DFT results

| formula | space group | case | method | remark | result |
|---|---|---|---|---|---|
| B4GdNi4Sm | P4/mmm, tetragonal | - | PBE+U | - | average volume per atom 12.4 A^3/atom |
| NiO5S2 | C2/c, monoclinic | - | PBE+U | - | largest local spin magnetic moment μ_spin 1.810 μ_B |
| GaInS2 | P-6m2, hexagonal | at p = 1.5 GPa | DFT-LDA | - | computed band gap 1.05 eV |
| N5Nb2Ti3 | R-3m, rhombohedral | (10-10) plane strained biaxially by -1.2% | DFT (PBE) | - | computed band gap 0.00 eV |
| WMoSe2Te2 | P3m1 | - | r2SCAN+D3(BJ) | - | ΔHf -0.41 eV atom⁻¹ |
| ReTe4V | P-6m2, hexagonal | using the MoReTe4 cell parameters | rev-vdW-DF2 | - | mean distance to the closest neighbouring atom 2.703 Å; average nearest-neighbor distance at the 6-coordinate V site 2.705 Å |
| strontium zirconium oxide | Cmcm, orthorhombic | - | HSE06@PBE | - | computed direct band gap 5.482 eV |
| molybdenum(IV) sulfide | - | 2D form, uniaxial ε = +1.5% along the shortest lattice translation | DFT (PBEsol) | - | computed band gap 1.68 eV |
| HfN2Ti | P3m1, trigonal | - | optB86b-vdW | doubtful: it includes the strain energy of another functional's geometry | ΔHf -1.95 eV atom⁻¹ |
| GeNi2Si | Pmm2, orthorhombic | uniaxial [100] strain of -1% | WC | - | computed band gap 0.00 eV |
| Sr2GaTaO6 | I4/m | -3% uniaxial strain along [001], other dimensions held | HSE06@PBE | - | computed direct band gap 6.107 eV |
| CdSeSnTe | Pmm2, orthorhombic | - | PET-OMat-S (machine-learned potential) | without LO-TO splitting | highest optical phonon frequency at Γ 147 cm⁻¹ |
| Al3Co4Hf | Im-3m, cubic | - | r2SCAN meta-GGA | - | density of electronic states g(E) within roughly 0.2 eV on either side of the Fermi level 0.367 states/eV per atom; spin polarisation in the vicinity of the Fermi level 66.81 %; largest local spin magnetic moment μ_spin 0.513 μ_B |
| F11V2Y | I4/mcm, tetragonal | - | PBE+U | - | magnetic moment per atom 0.14 Bohr magnetons per atom |
| BrIK2 | P4/mmm, tetragonal | - | DFT (PBE) | without LO-TO splitting | highest optical phonon frequency at Γ 131 cm⁻¹ |
| Li2YTe2F | Cmmm | - | PET-MAD-S 1.6 (machine-learned potential) | - | ΔHf -1.89 eV atom⁻¹ |
| ReTe4W | P-6m2, hexagonal | at p = 4 GPa | DFT-LDA | - | density of electronic states g(E) within roughly 0.2 eV on either side of the Fermi level 0.627 states/eV per atom |
| HgZnS2 | Cm | -3% uniaxial strain along [010] | r2SCAN meta-GGA | - | maximum first-shell Hg–neighbour separation r_max 2.563 Å; average Poisson strain 0.931 % |
| Bi2GeSb2Te7 | P3m1, trigonal | - | optB88-vdW | - | ΔHf -0.18 eV atom⁻¹ |
| Ga2AlBAs4 | P3m1 | -3% uniaxial strain along [1-100] | r2SCAN+D3(BJ) | - | strain energy per atom 7.875 meV per atom; stress along the uniaxial loading direction (positive for tension) -4.170 GPa |
| CGeSiSn | P3m1, trigonal | - | r2SCAN meta-GGA | doubtful: it includes the strain energy of another functional's geometry | ΔHf 0.30 eV atom⁻¹ |
| MgOSSr | R3m, rhombohedral | at p = 8 GPa | HSE06@PBE | - | computed direct band gap 3.534 eV |
| BiO6Sn2Ta | R-3, rhombohedral | - | LAK | - | ΔHf -1.91 eV atom⁻¹ |
| Se8TiZr3 | P-43m, cubic | - | DFT (PBEsol) | without LO-TO splitting | highest optical phonon frequency at Γ 256 cm⁻¹ |
| TiPI | P3m1 | on the lattice of ZrPI | PBE+D3(BJ) | without LO-TO splitting | highest optical phonon frequency at Γ 316 cm⁻¹ |
| Al2GaO6Sc | R3, rhombohedral | - | MACE-MPA-0 (machine-learned potential) | - | average volume per atom 9.8 A^3/atom |
| B3 zinc(II) oxide | - | applied [001]–[110] shear of +1.8% | MACE-MPA-0 (machine-learned potential) | - | softest optical mode frequency at q = 0 (negative if unstable) 355.2 cm⁻¹ |
| In2AlP3 | P3m1 | +0.8% uniaxial strain along [0001] | GLLB-SC | - | effective mass of electrons 0.12 m_0 |
| B2GaPSb2 | Amm2, orthorhombic | - | r2SCAN meta-GGA | - | density of electronic states g(E) within roughly 0.4 eV on either side of the Fermi level 0.135 states/eV per atom |
| AsNbO6Pb2 | Pmm2, orthorhombic | - | DFT (PBEsol) | - | average volume per atom 14.4 A^3/atom |
| Ge3PbSe4 | Pm, monoclinic | (001) plane strained biaxially by -1.5% | r2SCAN+rVV10 | - | directional harmonic mean hole mass ⟨1/mh*⟩⁻¹ 0.421 m_0; strain energy per atom 3.504 meV per atom; average in-plane stress (tensile positive) -1.436 GPa |
| GeSi3Ta2Ti2 | Pm, monoclinic | - | PET-OMat-S (machine-learned potential) | - | average volume per atom 15.8 A^3/atom |